Calculated properties

## titanium chromium nitride (Ti2Cr2N3) (I4/mmm), +6.75% shear strain between [110] and [001]
r2SCAN meta-GGA results
density of states N(E) averaged over approximately E_F ± 0.2 eV: 0.598 states/eV per atom
E(ε) − E(0): 18.61 meV per atom
σ_shear: 9.062 GPa

## intermetallic CoCuSn6 (R-3)
r2SCAN meta-GGA results
density of states N(E) averaged over approximately E_F ± 0.2 eV: 0.537 states/eV per atom

## scandium iron boride (ScFe3B2) (P6/mmm)
DFT (PBEsol) results
density of states N(E) averaged over approximately E_F ± 0.2 eV: 0.806 states/eV per atom
spin polarization around the Fermi energy: -42.09 %
largest local spin magnetic moment μ_spin: 1.163 μ_B

## titanium tantalum niobium nitride (TiTaNbN3) (P3m1)
TPSS results
density of states N(E) averaged over approximately E_F ± 0.2 eV: 0.445 states/eV per atom

## iron(II) sulfide (FeS) (P-6m2)
DFT (PBEsol) results
remark: not the ground state
density of states N(E) averaged over approximately E_F ± 0.2 eV: 0.909 states/eV per atom
average Fermi velocity: 3.161 10⁵ m/s
spin polarization around the Fermi energy: -11.26 %
isotropic shear modulus μ (Hill approximation): 51.96 GPa
Young's modulus (Voigt–Reuss–Hill average): 133.7 GPa
elastic stiffness constant C11: 181.7 GPa

## CuAl2-type dimolybdenum boride, +1% uniaxial strain along [001]
vdW-DF3-opt1 results
density of states N(E) averaged over approximately E_F ± 0.2 eV: 0.703 states/eV per atom

## TaMoPt4 (Pmmm)
revTPSS results
density of states N(E) averaged over approximately E_F ± 0.2 eV: 0.581 states/eV per atom

## intermetallic CrNi6Bi (P4/mmm)
r2SCAN meta-GGA results
remark: doubtful
density of states N(E) averaged over approximately E_F ± 0.2 eV: 1.035 states/eV per atom
spin polarization around the Fermi energy: 13.95 %

## intermetallic W3Pt2Ni (P4/mmm)
r2SCAN meta-GGA results
density of states N(E) averaged over approximately E_F ± 0.2 eV: 0.661 states/eV per atom
isotropic shear modulus μ (Hill approximation): 150.4 GPa
Young's modulus (Voigt–Reuss–Hill average): 388.2 GPa
elastic stiffness constant C11: 638.6 GPa
elastic stiffness constant C12: 104.5 GPa
elastic stiffness constant C13: 201.5 GPa

## cesium iridium fluoride (CsIrF6) (R-3m), +0.75% uniaxial strain along [0001]
DFT (PBEsol) results
remark: doubtful: the average over energy may be far from the value at the Fermi level itself, and can even change the other way
density of states N(E) averaged over approximately E_F ± 0.2 eV: 0.969 states/eV per atom

## yttrium scandium indium nitride (YSc2InN) (P4/mmm), +3% biaxial strain in the (100) plane
r2SCAN meta-GGA results
density of states N(E) averaged over approximately E_F ± 0.2 eV: 0.532 states/eV per atom
E(ε) − E(0): 21.68 meV per atom
mean in-plane stress σ_∥ (positive = tensile): 5.717 GPa

## intermetallic NiCu6Zn (P4/mmm)
DFT-LDA results
density of states N(E) averaged over approximately E_F ± 0.2 eV: 0.357 states/eV per atom

## cerium oxyfluoride (CeOF) (P63/mmc)
r2SCAN meta-GGA results
density of states N(E) averaged over approximately E_F ± 0.2 eV: 1.627 states/eV per atom
spin polarization around the Fermi energy: 100 %
largest local spin magnetic moment μ_spin: 0.968 μ_B

## holmium cobalt carbide (HoCoC) (P42/mmc), at 5 GPa
DFT (PBEsol) results
density of states N(E) averaged over approximately E_F ± 0.2 eV: 2.417 states/eV per atom
spin polarization around the Fermi energy: -81.02 %
largest local spin magnetic moment μ_spin: 3.692 μ_B

## intermetallic Cu6Sn (R-3m)
AM05 results
density of states N(E) averaged over approximately E_F ± 0.2 eV: 0.295 states/eV per atom

## gold tin indium antimonide (AuSn4InSb4) (P2)
WC results
density of states N(E) averaged over approximately E_F ± 0.2 eV: 0.501 states/eV per atom